Computed values

Calculations on the gas-phase reaction Sc(dmamp)3 → Sc(dmamp)2 + dmamp (dmamp: 1-dimethylamino-2-methyl-2-propoxo) with a collision-limit estimate on PBE0-D3(BJ) (remark: not checked against measurements; the functionals disagree widely) yield a log10 of an upper bound on the high-pressure rate constant in s⁻¹ at 200 °C of -32.5, a log10 of an upper bound on the high-pressure rate constant in s⁻¹ at 300 °C of -22.9 and a log10 of an upper bound on the high-pressure rate constant in s⁻¹ at 400 °C of -16.2.